{"compound": "RbVGe3O8", "space_group": "Cm", "method": "PBE+U", "largest spin moment on one atom [μB]": 1.850}
{"compound": "gallium monosulfide", "space_group": "F-43m", "method": "revTPSS", "density of states within about 0.2 eV of the Fermi level [states/eV per atom]": 0.787, "mean Fermi velocity [10⁵ m/s]": 3.799}
{"compound": "TaNbN (tantalum niobium nitride)", "space_group": "P4/nmm", "method": "PBEsol", "lattice constant a [Å]": 3.122, "lattice constant c [Å]": 7.911, "density [g/cm³]": 12.40, "mean distance to the nearest neighbour [Å]": 2.202, "shortest distance from N to its first shell of neighbours [Å]": 2.201, "longest distance from N to its first shell of neighbours [Å]": 2.227}
{"compound": "R8 elemental tin", "system": "under an applied pressure of 2.5 GPa", "method": "optB88-vdW", "density of states within about 0.2 eV of the Fermi level [states/eV per atom]": 0.197}